We ran DFT-PBEsol on In₂MoNaF₆ (Fm3̄m, no. 225) and found that its formation energy per atom is -2.05 eV per atom.